Within HSE06 on r2SCAN geometries, a Zn atom (bonded to 4 O at 1.94 to 2.03 Å) (the lower in coupling of 2 such) in a-Ga-Zn-O (cation ratio Ga:Zn = 1:5) (defect-free, quenched sample 5) (remark: such values missed their lab check; a learned potential made the glass) is found to have a ⁶⁷Zn quadrupole coupling constant (C_Q) of 18.7 MHz.
A Zn atom (bonded to 4 O; 2.44 Å from the defect) at interstitial H (charge +1; as a hydroxyl; nearest metals Zn at 2.2 Å, Zn at 2.4 Å, Zn at 2.4 Å, Zn at 2.7 Å and In at 2.7 Å) in a-In-Zn-O (cation ratio In:Zn = 1:5) was studied in LAK on r2SCAN geometries (remark: such values missed their lab check; a learned potential made the glass; includes a lasting rearrangement of the glass), where its ⁶⁷Zn quadrupole coupling constant (C_Q) equals -14.7 MHz.
A Zn atom (bonded to 4 O; 3.01 Å from the defect) at interstitial H (charge -1; as H on metal; nearest metals Zn at 1.6 Å, Zn at 1.7 Å, In at 2.9 Å, In at 2.9 Å and Zn at 3.0 Å) in amorphous In-Ga-Zn oxide (In:Ga:Zn = 1:1:4) was studied in r²SCAN (remark: such values missed their lab check; a learned potential made the glass; usually not the lowest form at this charge), where its ⁶⁷Zn quadrupole coupling constant (C_Q) equals 15.1 MHz and its EFG tensor asymmetry equals 0.60.
Within r²SCAN, a Zn atom (bonded to 4 O; 3.78 Å from the defect) at an O vacancy holding one H (charge +1; as H on metal; the missing O was bonded to 1 Ga and 3 Zn; nearest metals Ga at 1.8 Å, Zn at 2.0 Å, Zn at 2.3 Å, Zn at 3.1 Å and Ga at 3.4 Å) in a-Ga-Zn-O (cation ratio Ga:Zn = 1:2) (remark: such values missed their lab check; a learned potential made the glass; includes a lasting rearrangement of the glass) is found to have a ⁶⁷Zn quadrupole coupling constant (C_Q) of -14.6 MHz and an EFG tensor asymmetry of 0.48.